| compound | space group | system | theory | remark | result |
|---|---|---|---|---|---|
| monoclinic hafnium oxide | - | F-H pair (F_O–H_i), on the O site with 3 Hf neighbours at a mean 2.08 Å, net spin 0 μB at charge 0 and 1 μB at charge -1 | HISS + one-dimensional multiphonon theory with HSE06 coupling | one charge is never the lowest (negative U); from an extrapolated curve; such values missed their lab check badly, and real capture can be far faster | direct multiphonon capture cross-section at 300 K (electron capture at charge 0) 1.8e-16 cm² |
| wurtzite GaN | P63mc | Cr on Ga's site, net spin 2 μB at charge +1 and 3 μB at charge 0 | DD-r²SCAN + one-dimensional multiphonon theory with HSE06 coupling | other routes probably dominate; such values missed their lab check badly, and real capture can be far faster | direct multiphonon capture cross-section at 300 K (electron capture at charge +1) 4.9e-18 cm² |